{"compound": "3C-SiC", "space_group": "F-43m, cubic", "system": "silicon-site arsenic, charge +1, no free-carrier scattering, 1e20 defects/cm³", "method": "r²SCAN + T-matrix and Boltzmann transport", "remark": "this method missed its lab check on dopants that give free carriers; the defect's scattering is probably a little low; may not be converged in the phonon mesh", "lattice thermal conductivity κ_L at 200 K [W/m·K]": 397, "lattice thermal conductivity κ_L at 400 K [W/m·K]": 204, "lattice thermal conductivity κ_L at 600 K [W/m·K]": 141}